Computed values

According to rev-vdW-DF2, adsorbed C2H4 on the aluminum-terminated (001) surface of θ-phase CuAl2 precovered by 10.9 oxygen atoms per square nanometer (surface cell area 1.46 nm²) (remark: the surface itself rearranges; the layer rearranges into a higher form than its reference, and a lower one may exist; the layer has a lower arrangement that the search missed; may include a further rebuilding of the surface) has a shortest C–Al bond length between adsorbate and surface of 1.98 angstrom, a longest C-H bond length in the adsorbate of 1.12 angstrom and a carbon–carbon bond length in the adsorbate of 1.53 angstrom.